Computed values

At the RPBE//rev-vdW-DF2 level, the elementary step CCHCHCC(CHC)CHO* + * → CCHCCHO* + CCHCHC* on Ru(10-15) shows a transition-state energy relative to the adsorbed reactant of 0.53 eV.

According to r2SCAN+rVV10//rev-vdW-DF2, the reaction NH2* → NH* + H* on Si-terminated C54-TiSi2(111) (remark: the same calculation in rev-vdW-DF2 missed its lab check) has a transition-state energy relative to the adsorbed reactant of 1.21 eV.

At the rev-vdW-DF2 level, NCCN* dissociation to 2 CN* on Mo(321) (remark: this method missed its lab check) shows a transition-state energy relative to the adsorbed reactant of 0.02 eV.

According to r2SCAN+rVV10//rev-vdW-DF2, the reaction COOH* → CO* + OH* on Al-terminated Al3Ti(110) (remark: the same calculation in rev-vdW-DF2 missed its lab check) has a transition-state energy relative to the adsorbed reactant of 0.37 eV.

According to optB88-vdW//rev-vdW-DF2, the elementary step Ir(CH2CHCHCH2)* + * → Ir* + CH2CHCHCH2* on Ir(111) (remark: the same calculation in rev-vdW-DF2 missed its lab check) has a transition-state energy relative to the adsorbed reactant of 1.10 eV.

According to RPBE//rev-vdW-DF2, the reaction RhCp(CO)2* → Rh(CO)2* + (Cp)* on Rh(111) precovered with 10.2 O per nm² (1.57 nm² cell) (remark: the barrier may be far too high, as the path may not begin at the reactant's lowest pose; DFT didn't follow the whole path; the reactant is unbound in this method, so this means little) has a transition-state energy relative to the adsorbed reactant of 3.26 eV.

At the RPBE//rev-vdW-DF2 level, the reaction Al(CH3CH(CH2)CH3)2(Cp)* → Al(CH3CH(CH2)CH3)(Cp)* + CH3CH(CH2)CH3* on Al-terminated RuAl(100) (remark: the reactant is unbound in this method, so this means little) shows a transition-state energy relative to the adsorbed reactant of 0.69 eV.

According to r2SCAN+rVV10//rev-vdW-DF2, H loss from cyclo[C(CH2CH3)CH2CH2CH2CH2]* to the surface, giving cyclo[C(CH2CH3)CH2CH2CH2CH]* + H*, on Al/Ni-terminated NiAl(110) (remark: the same calculation in rev-vdW-DF2 missed its lab check) has a transition-state energy relative to the adsorbed reactant of 0.25 eV.